- clean Ru(0001) surface versus an a-SiO2 surface with 4.1 OH groups per nm², initial uptake of (1-ethyl-1,4-cyclohexadiene)(ethylbenzene)ruthenium after the inhibitor 3-hexyne (100 Pa; a full layer wherever it stays), gas-phase precursor at a pressure of 10 Pa: transition-state theory on rev-vdW-DF2//r2SCAN+rVV10 (no better than guessing on published processes) (remark: this method missed its lab check on sticking probabilities; first steps on ideal surfaces, not a film's selectivity; one patch of a glass that a learned potential made; the limits are for a further step that takes 1 s or no time; the reference surface relaxed to a lower form; the slab has a lower form; this approach missed its lab check on selectivity; uptake on Ru(0001) is rough; uptake on SiO2 is rough) lower bound on log10 of the ratio of uptake rates, Ru(0001) to SiO2, at 150 °C -93.5, lower bound on log10 of the ratio of uptake rates, Ru(0001) to SiO2, at 250 °C -75.4, lower bound on log10 of the ratio of uptake rates, Ru(0001) to SiO2, at 350 °C -62.9, upper limit of the log10 uptake-rate ratio Ru(0001)/SiO2 at 150 °C -87.4, upper limit of the log10 uptake-rate ratio Ru(0001)/SiO2 at 250 °C -67.6, upper limit of the log10 uptake-rate ratio Ru(0001)/SiO2 at 350 °C -55.8